{"formula": "KTl3Cr2O8", "sg": "P-3m1", "xc": "r2SCAN meta-GGA", "quadrupole coupling size (Cr) [MHz]": 1.55, "highest NQR line (Cr) [MHz]": 0.774}
{"formula": "Hg3H2As2O8", "sg": "C2/c", "xc": "r2SCAN+rVV10", "quadrupole coupling size (As) [MHz]": 41.0, "highest NQR line (As) [MHz]": 22.6}
{"formula": "SrPdCuSb2", "sg": "I-4m2", "xc": "r2SCAN meta-GGA", "quadrupole coupling size (Cu) [MHz]": 2.79, "highest NQR line (Cu) [MHz]": 1.40, "field gradient Vzz (Sb) [×10²¹ V/m²]": 22.5, "field gradient's asymmetry (Sb)": 0.01, "quadrupole coupling size (Sb) [MHz]": 295, "highest NQR line (Sb) [MHz]": 88.5}
{"formula": "Ba2MgIn3Ge4", "sg": "P-4m2", "xc": "r2SCAN meta-GGA", "quadrupole coupling size (Mg) [MHz]": 0.505, "highest NQR line (Mg) [MHz]": 0.151}
{"formula": "ZrV(PO4)3", "sg": "R3c", "xc": "r2SCAN meta-GGA", "quadrupole coupling size (V) [MHz]": 0.191, "highest NQR line (V) [MHz]": 0.041, "field gradient Vzz (P) [×10²¹ V/m²]": 2.41, "field gradient's asymmetry (P)": 0.81}
{"formula": "BaRuTeO6", "sg": "P312", "xc": "r2SCAN meta-GGA", "quadrupole coupling size (O) [MHz]": 5.53, "highest NQR line (O) [MHz]": 1.50}
{"formula": "NaSr3PtO6", "sg": "R-3c", "xc": "r2SCAN meta-GGA", "quadrupole coupling size (Sr) [MHz]": 42.2, "highest NQR line (Sr) [MHz]": 6.97, "field gradient Vzz (O) [×10²¹ V/m²]": 11.2, "field gradient's asymmetry (O)": 0.15, "quadrupole coupling size (O) [MHz]": 6.92, "highest NQR line (O) [MHz]": 2.07}
{"formula": "LaGdCu2O2Se2", "sg": "P4mm", "xc": "r2SCAN meta-GGA", "quadrupole coupling size (Gd) [MHz]": 509, "highest NQR line (Gd) [MHz]": 255, "field gradient Vzz (Cu) [×10²¹ V/m²]": 0.59, "field gradient's asymmetry (Cu)": 0.46, "quadrupole coupling size (Cu) [MHz]": 3.14, "highest NQR line (Cu) [MHz]": 1.62}
{"formula": "BaEuMgSb2", "sg": "Cmc21", "xc": "r2SCAN+rVV10", "quadrupole coupling size (Eu) [MHz]": 144, "highest NQR line (Eu) [MHz]": 43.2, "field gradient Vzz (Mg) [×10²¹ V/m²]": 0.82, "field gradient's asymmetry (Mg)": 0.95, "quadrupole coupling size (Mg) [MHz]": 3.96, "highest NQR line (Mg) [MHz]": 1.06}
{"formula": "ErMnGe", "sg": "Pnma", "xc": "r2SCAN meta-GGA", "quadrupole coupling size (Ge) [MHz]": 23.1, "highest NQR line (Ge) [MHz]": 3.82}
{"formula": "C4H8Br4Si", "sg": "P-42_1c", "xc": "r2SCAN+rVV10", "quadrupole coupling size (Br) [MHz]": 554, "highest NQR line (Br) [MHz]": 277}
{"formula": "Ca2Zn4Ga3Ge", "sg": "P-4m2", "xc": "r2SCAN meta-GGA", "quadrupole coupling size (Ge) [MHz]": 36.6, "highest NQR line (Ge) [MHz]": 6.10}
{"formula": "BaMnB2O5", "sg": "P2_1/c", "xc": "r2SCAN+U", "quadrupole coupling size (Mn) [MHz]": 39.0, "highest NQR line (Mn) [MHz]": 11.6}
{"formula": "C10H13NO2S", "sg": "P-1", "xc": "r2SCAN+rVV10", "quadrupole coupling size (S) [MHz]": 5.22, "highest NQR line (S) [MHz]": 2.67}
{"formula": "Sc6ReO12", "sg": "R-3", "xc": "r2SCAN meta-GGA", "quadrupole coupling size (Re) [MHz]": 1059, "highest NQR line (Re) [MHz]": 318}
{"formula": "Fr5CuBi2", "sg": "R-3m", "xc": "r2SCAN+rVV10", "quadrupole coupling size (Bi) [MHz]": 21.9, "highest NQR line (Bi) [MHz]": 3.65}
{"formula": "ScMgCo4B4", "sg": "P4/mmm", "xc": "r2SCAN meta-GGA", "quadrupole coupling size (Mg) [MHz]": 9.23, "highest NQR line (Mg) [MHz]": 2.77, "field gradient Vzz (Co) [×10²¹ V/m²]": 3.10, "field gradient's asymmetry (Co)": 0.08, "quadrupole coupling size (Co) [MHz]": 31.4, "highest NQR line (Co) [MHz]": 6.73}
{"formula": "Rb2AgAlSb2", "sg": "Ibam", "xc": "r2SCAN+rVV10", "quadrupole coupling size (Sb) [MHz]": 48.5, "highest NQR line (Sb) [MHz]": 12.9}
{"formula": "Ba3SrPtBi2", "sg": "Immm", "xc": "r2SCAN+rVV10", "quadrupole coupling size (Bi) [MHz]": 228, "highest NQR line (Bi) [MHz]": 35.8}
{"formula": "LaRuPN", "sg": "P4/nmm", "xc": "r2SCAN meta-GGA", "quadrupole coupling size (Ru) [MHz]": 39.3, "highest NQR line (Ru) [MHz]": 11.8, "field gradient Vzz (P) [×10²¹ V/m²]": 2.24, "field gradient's asymmetry (P)": 0.00, "field gradient Vzz (N) [×10²¹ V/m²]": 1.05, "field gradient's asymmetry (N)": 0.00}
{"formula": "MgAsS3", "sg": "C2/m", "xc": "r2SCAN+rVV10", "quadrupole coupling size (As) [MHz]": 10.6, "highest NQR line (As) [MHz]": 5.46}
{"formula": "Mn(HF2)2", "sg": "Fddd", "xc": "r2SCAN+U", "quadrupole coupling size (H) [MHz]": 0.061, "highest NQR line (H) [MHz]": 0.046, "field gradient Vzz (F) [×10²¹ V/m²]": 10.6, "field gradient's asymmetry (F)": 0.71}
{"formula": "LaMg3Cu", "sg": "P2_1/m", "xc": "r2SCAN meta-GGA", "quadrupole coupling size (Cu) [MHz]": 15.3, "highest NQR line (Cu) [MHz]": 8.66}
{"formula": "Sr3AlHO4", "sg": "I4/mcm", "xc": "r2SCAN meta-GGA", "quadrupole coupling size (O) [MHz]": 1.42, "highest NQR line (O) [MHz]": 0.419, "field gradient Vzz (H) [×10²¹ V/m²]": -0.145, "field gradient's asymmetry (H)": 0.00, "quadrupole coupling size (H) [MHz]": 0.010, "highest NQR line (H) [MHz]": 0.008}